{"compound": "Li3I2Br", "space_group": "Cmc21", "method": "r2SCAN+rVV10", "crystallographic density Dx [g/cm^3]": 3.34, "ΔE vs. competing phases [meV per atom]": 8, "cohesive energy [eV per atom]": 3.02}
{"compound": "Hf2KSe4", "space_group": "No. 62", "method": "r2SCAN+rVV10", "crystallographic density Dx [g/cm^3]": 6.97, "ΔE vs. competing phases [meV per atom]": 51, "cohesive energy [eV per atom]": 5.12, "electronic density of states at the Fermi level N(EF) [per eV per atom]": 0.45}
{"compound": "InHf2", "space_group": "No. 194", "method": "r²SCAN", "crystallographic density Dx [g/cm^3]": 12.11, "cohesive energy [eV per atom]": 5.22, "electronic density of states at the Fermi level N(EF) [per eV per atom]": 1.017}
{"compound": "InTi2N", "space_group": "No. 164", "lab value": "InTi2N (hexagonal, P63/mmc): density 6.54 g/cm³ (X-ray density)", "method": "r²SCAN", "crystallographic density Dx [g/cm^3]": 6.35, "cohesive energy [eV per atom]": 5.19, "electronic density of states at the Fermi level N(EF) [per eV per atom]": 0.69}